First-principles data

1. SrLu2O4 in Cmcm: HSE06 computed least direct gap 4.81 eV
2. BaHfCl6 in F-43m: HSE06 computed least direct gap 5.05 eV
3. LiSrAlF6 in #163: HSE06 computed least direct gap 9.79 eV; vs lab value: optical gap = 10.4 eV (optical absorption edge)
4. RbAlAsH in #156: HSE06 computed least direct gap 2.87 eV
5. RbB6H in #221: r²SCAN computed least direct gap 0.82 eV
6. K2MgMo2O8·2H2O in P-1: r²SCAN computed least direct gap 4.84 eV
7. Y2MgMnO6 in P21/c: PBE computed least direct gap 2.11 eV
8. KAlW2O8 in P-3m1: HSE06 computed least direct gap 6.30 eV
9. ordered Ba0.5Sr0.5I2 in #19: HSEsol computed least direct gap 4.84 eV, density 4.70 g/cm³, energy above competing phases 18 meV/atom
10. SbAsP2Se6 in #1: HSE06 computed least direct gap 1.53 eV
11. Ba3Tm2O6 in #167: HSE06 (remark: 4f levels left out) computed least direct gap 5.01 eV
12. CsCaCl3 in #194: HSE06 computed least direct gap 6.70 eV